Calculated properties

* LiSrP (P63/mmc): DFT (r2SCAN) mean atomic volume 22 Å³ per atom
* ScZr2NbFe8 intermetallic (P3m1), (01-13) slab: r2SCAN+rVV10 surface energy 2.7 J/m2